Compound & Space group & Case & Method & Remark & Result \\
\hline
CH2C(C)CCH adsorbed on Ru/Si-terminated CsCl-type RuSi(110) & - & - & RPBE//rev-vdW-DF2 & the same calculation in rev-vdW-DF2 missed its lab check & formation energy referenced to gas-phase CH$_4$ and H$_2$ 9.12 eV \\
reaction Mo(CH2CHCH2)Cp(CO)2* → Mo(CH2CHCH2)(CO)2* + (Cp)* on Mo(110) precovered with 1.7 (Cp) per nm² & - & lateral cell area: 1.75 nm² & harmonic transition-state theory on RPBE//rev-vdW-DF2 & a lower path may have been missed; only an estimate, as no saddle converged; may be too fast, as any rise to the separated fragments isn't counted; DFT didn't follow the whole path & log10 of the reactive uptake coefficient at 300 °C, excluding site blocking by the layer -6.4 \\
the reaction CH2CHCHC* → CHCHCHC* + H* on Rh(111) & - & - & rev-vdW-DF2 & - & transition-state C–H bond length for the bond being broken 1.62 angstrom; ν$_{imag}$ of the transition state (magnitude, slab frozen) 774 cm^-1; net Bader charge of the adsorbate at the transition state -0.46 e; zero-point vibrational energy correction to the forward reaction barrier -0.17 eV \\
am-InGaZnO$_4$ & - & Zn atom (neighbours O at 1.92, 1.99, 2.01 and 2.01 Å; H at 1.76 Å; nearest metal Zn at 2.79 Å; 1.76 Å from the defect) at interstitial H (charge 0; as H on metal; nearest metals Zn at 1.7 Å, Zn at 1.8 Å, In at 2.4 Å, Zn at 2.5 Å and In at 3.2 Å) & HSE06 on r²SCAN geometries & a learned potential made the glass; this form is never the stable one in HSE06 & atomic s spin population ρ$_s$ in the PAW sphere -0.010 electrons; p contribution to the atom's net spin in its projector augmented-wave (PAW) sphere -0.002 electrons; d-projected spin population within the atomic PAW sphere 0.059 electrons \\
a-GaZnO (Ga:Zn = 1:1) & - & Zn atom (with a share of the trapped electrons; neighbours O at 1.93, 1.97 and 2.10 Å; nearest metal Zn at 2.44 Å; 2.42 Å from the defect) at interstitial H (charge -1; as a hydroxyl; nearest metals Ga at 2.4 Å, Zn at 2.4 Å, Zn at 2.7 Å, Zn at 3.1 Å and Zn at 3.2 Å) & DFT (r2SCAN) & a learned potential made the glass; metals trap two of the electrons, and in HSE06 such forms are almost never as stable as charge +1; includes a lasting rearrangement of the glass & change in s-orbital occupation in the atomic sphere relative to the same atom in the defect-free structure 0.06 \\
one B atom filling a single Si vacancy in the uppermost plane of the Ni/Si-terminated NiSi (010) facet & - & indices refer to a cell with b < a < c & BEEF-vdW on rescaled rev-vdW-DF2 geometries & the same calculation in rev-vdW-DF2 missed its lab check on pure metals; run without spin, though it may be magnetic & substitutional impurity formation energy (μ_B set by gaseous BH$_3$ minus 3/2 H$_2$, μ_Si by bulk solid Si) -0.02 eV; segregation energy E$_{seg}$ with respect to the same type of site at a depth of 5.0 Å (negative if this site is favoured) -0.34 eV \\
Cu$_2$O(100) model of Cu native oxide (5.6 bridging OH nm⁻²) compared with the methylated amorphous SiO$_2$ model of SiOCH (2.8 Si-CH$_3$ nm⁻², 1.4 OH nm⁻²) & - & initial uptake of bis(ethylcyclopentadienyl)ruthenium after the inhibitor aniline (100 Pa; a full layer wherever it stays), precursor supplied at 10 Pa & transition-state theory on HSE06-D3(BJ)//r²SCAN+rVV10 (no better than guessing on published processes) & r2SCAN+rVV10 missed its lab check on sticking probabilities; first steps on ideal surfaces, not a film's selectivity; one patch of a glass that a learned potential made; the limits are for a further step that takes 1 s or no time; the slab may have a lower form; this approach missed its lab check on selectivity; uptake on SiOCH is rough; uptake on oxidised Cu is rough & lower limit of log10 of the uptake rate on oxidised Cu over that on SiOCH at 150 °C -22.0; upper bound of the log10 uptake-rate ratio of oxidised Cu to SiOCH at 150 °C -18.7 \\
α-Al$_2$O$_3$ (0001) (hydroxylated, bridging OH: 15.3 nm⁻²) & - & S atom (in CH3O3S; bonded to 3 O and C; accepting 2 H bonds from O) of the adsorbed product of the step OH* + MeSO3H → O3SMe* + H2O, 0.73 nm⁻² coverage & HSE06 ΔSCF on r²SCAN+rVV10 geometries & not checked against measurements; the product may have lower forms & E$_B$(S 2p3/2) − E$_B$(S 2p3/2, S bonded to 3 O and C in gas-phase MeSO3H) -2.16 eV \\
GaN (gallium(III) nitride) & P6$_3$mc, hexagonal & ordered alloy with aluminum at a site fraction x = 1/8 on the gallium sublattice, wurtzite, charge-neutral Ga$_7$AlN$_8$ supercell, space group P3m1, (10-10)[-12-10] shear, other stress components relaxed & DFT (PBEsol) & - & true shear stress τ at γ = 1.4% 1.52 GPa; true shear stress τ at γ = 3.5% 3.79 GPa; true shear stress τ at γ = 7% 7.43 GPa; true shear stress τ at γ = 10.5% 10.8 GPa; true shear stress τ at γ = 14% 13.7 GPa; true shear stress τ at γ = 17.5% 16.1 GPa \\
monoclinic hafnia & - & interstitial manganese diffusion, path: the lowest for long-range travel within one plane, charge +3 & DFT (PBEsol) & not checked against measurements & diffusion energy barrier 2.96 eV \\
silicon-I & - & nitrogen interstitial, charge 0, spin 1/2, about Cs symmetry, nucleus: Si with 4 Si at 2.29 to 2.36 Å, 2.29 Å from the atom with the most spin, mean of 2 alike & hybrid DFT (HSE06) & the isotropic part lacks core polarization & isotropic hyperfine interaction with the ²⁹Si nucleus -13.2 MHz; ²⁹Si anisotropic hyperfine parameter b (with A∥ = a + 2b) -1.40 MHz \\
pair of neutral H and Ge atoms in vacuum & - & lowest state found, E$_{int}$/V$_{nn}$, with V$_{nn}$ the nuclear repulsion energy & scalar-relativistic r²SCAN & not checked against measurements & screening function χ at an internuclear separation of 1.2 Å -0.00271; screening function χ at an internuclear separation of 1.3 Å -0.00579 \\
gas-phase ion-pair dissociation e⁻ + GaHI → GaH⁺ + I⁻ + e⁻ & - & - & r²SCAN-D4//ωB97X-D3(BJ) & not checked against measurements & thermochemical reaction threshold ΔE(0 K) 7.33 eV \\
CH$_2$C(O)CHCC adsorbed on the Co (0001) facet & - & - & optB88-vdW//rev-vdW-DF2 & the same calculation in rev-vdW-DF2 missed its lab check & E$_{form}$ (ref. CH$_4$(g), H$_2$O(g), H$_2$(g)) 6.10 eV \\
As in place of one Cu atom in the top plane of the Cu(100) surface & - & - & BEEF-vdW on rescaled rev-vdW-DF2 geometries & the same calculation in rev-vdW-DF2 missed its lab check on pure metals & substitutional impurity formation energy (μ_As set by gaseous AsH$_3$ minus 3/2 H$_2$, μ_Cu by bulk solid Cu) -1.34 eV; segregation energy E$_{seg}$ with respect to the same type of site at a depth of 5.4 Å (negative if this site is favoured) -0.82 eV \\
a-InGaO (In:Ga = 1:2) & - & O atom (bonded to 1 In and 1 Ga; to 1 In and 2 Ga without the defect; 3.39 Å from the defect) at an O vacancy (charge +2; the missing O was bonded to 1 In and 2 Ga; nearest metals In at 1.9 Å, Ga at 2.0 Å, Ga at 2.1 Å, In at 3.3 Å and In at 3.4 Å) & LAK on r²SCAN geometries & such values missed their lab check; a learned potential made the glass; includes a lasting rearrangement of the glass & ¹⁷O quadrupole coupling C_Q (eQV_zz/h) 5.20 MHz \\